Task: estimate the r²SCAN result for a peroxide O-O bond arising from self-trapping of holes (net charge +2) in InGaZnO4 glass cooled at 3 K ps⁻¹ (on atoms within a few Å of an O site at the top of the valence band, originally bonded to Zn at 1.86 Å, In at 2.03 Å, In at 2.10 Å, Fermi level at the conduction band minimum, against the perfect film) (remark: a learned potential made the glass; not checked against measurements, and a related check on crystals missed; one site in one model).
Answer: formation energy at charge +2 2.47 eV